compound  space group  functional  remark  result
monoclinic Li3NbO4 (lithium orthoniobate)  #5  HSE06  -  theoretical least direct gap 4.66 eV; density 4.03 g/cm³
monoclinic BaAuPb3  #12  r²SCAN  -  volume 32.1 Å³ per atom
CsK2As6P5  P1  r²SCAN  -  volume 31.6 Å³ per atom
tetragonal SrZrO3  I4/mcm  r²SCAN  -  mean electron effective mass 0.70 electron masses
tetragonal Co2AlSi3  #115  GGA-PBEsol  -  logarithmic mean energy of the phonons that couple 21.4 meV; London penetration depth without defects 43 nm; coherence length without defects 194 nm; spread of the superconducting gap over the Fermi surface 57 %; product of λ and the phonons' mean square energy 421 meV²
orthorhombic LiSbS2  #43  r²SCAN  -  density 3.81 g/cm³; cohesive energy 3.27 eV/atom
trigonal Li2Ru4RhIr  #156  r²SCAN  -  formation energy -0.03 eV per atom
cubic AuIn2  #225  GGA-PBEsol  -  phonon-limited resistivity at 300 K along the best direction 7.71 μΩ cm; ratio of the highest to the lowest resistivity by direction 1.00; phonon-limited resistivity at 77 K by Ziman's formula 1.65 μΩ cm; rise of the phonon-limited resistivity with temperature at 300 K 0.34 % per K; Drude lifetime of the electrons at 300 K 11.6 fs; plasma energy in PBEsol 7.39 eV
monoclinic Li2Si5O11  #5  r2SCAN+rVV10  -  volume 13.5 Å³ per atom
cubic Li2CuAl  #216  r2SCAN, for the best-conducting or the mean polarisation  -  energy of the lowest plasmon for the best-conducting or the mean polarisation 2.93 eV
cubic Pd6Tl2B  #225  r2SCAN, from the Fermi surface  -  mean plasma frequency 4.16 eV
MgIn2  P4/mmm  r²SCAN  -  density 5.93 g/cm³; energy above competing phases 14 meV/atom; cohesive energy 2.26 eV/atom; states at Fermi level 0.37 per eV per atom
Ba2MnZn2As2O2  I4/mmm  r²SCAN  the magnetic order is undecided  net magnetic moment 0.00 μB per atom
cubic IrHg4  #229  r²SCAN  -  theoretical band gap 0.00 eV
triclinic Hg2SO4 (mercurous sulfate)  #1  r2SCAN+rVV10  -  density 7.22 g/cm³; cohesive energy 3.32 eV/atom
trigonal LiNi2Ga3  #164  PBEsol, Reuss's bound at 300 K  -  Reuss bulk modulus at 300 K by PBEsol 114 GPa
tetragonal LiMgSn4  #123  r2SCAN, for the best-conducting or the mean polarisation  -  energy of the lowest plasmon for the best-conducting or the mean polarisation 13.91 eV
rhombohedral Sn2AsS  #166  r²SCAN  -  density 5.98 g/cm³; energy above competing phases 98 meV/atom; states at Fermi level 0.47 per eV per atom
tetragonal BiO2 (bismuth dioxide)  #136  r²SCAN  -  least plasma energy over polarisations 3.62 eV; share of sunlight that a flat surface absorbs 65 %; transmittance of daylight through a film 200 nm thick 25 %
Ni3InAs  Pbcm  PBEsol, at 300 K with vibrations  -  volume at 300 K with vibrations by PBEsol 13.68 Å³ per atom
NaMo6Se6S2  R-3  r²SCAN  -  volume 20.9 Å³ per atom
orthorhombic ZrGeTe4  #36  r2SCAN+rVV10  -  hole mass in the lightest direction within the layers 0.31 mₑ; ratio of the heaviest to the lightest hole mass within the layers 2.7
monoclinic SbBr2F  #8  optB86b-vdW  -  formation energy -1.17 eV per atom
Li9B3Sb2  C2/m  r²SCAN  -  density 2.66 g/cm³; energy above competing phases 53 meV/atom; cohesive energy 3.17 eV/atom; states at Fermi level 0.07 per eV per atom
tetragonal Sc2MgH2  #139  r²SCAN  -  density 2.65 g/cm³; energy above competing phases -10 meV/atom; cohesive energy 3.36 eV/atom; states at Fermi level 0.33 per eV per atom
tetragonal Cs2MoBr6  #139  LDA  -  depth of absorption at 30.4 nm by TDDFT 51.7 nm; depth of absorption at 58.4 nm by TDDFT 14.8 nm; reflectance at 30.4 nm by TDDFT 0.34 %; reflectance at 58.4 nm by TDDFT 7.0 %; depth of absorption at 30.4 nm over that at 58.4 nm 3.5
tetragonal Na5YW4O16  #88  r²SCAN  -  density 5.55 g/cm³; energy above competing phases 23 meV/atom; cohesive energy 5.84 eV/atom
tetragonal LaBiO2Cl2  #129  r2SCAN+D4  -  net magnetic moment 0.00 μB per atom
hexagonal ThPa3Co4Sn4  #189  r²SCAN  -  density 11.34 g/cm³; energy above competing phases 72 meV/atom; cohesive energy 5.08 eV/atom; states at Fermi level 0.70 per eV per atom
orthorhombic TiGeO4  #65  HSE06  -  theoretical band gap 2.90 eV
monoclinic CsRbCoH5  #11  r²SCAN  -  volume 17.1 Å³ per atom
rhombohedral YTh  #166  r²SCAN  -  volume 32.2 Å³ per atom